DFT results

formula & symmetry & case & method & remark & result \\
\hline
Ta2Mo2SSe7 & No. 156 & neutral molybdenum-site vacancy (site 1 of 2), 36-atom cell & rVV10 & - & DOS within ~0.4 eV of EF 0.622 states/eV per atom \\
(10-10) alpha-tantalum hemicarbide surface & - & 5.4 Å film & LDA & doubtful: it includes the strain energy of another functional's geometry & γ_surf 4.12 J/m^2 \\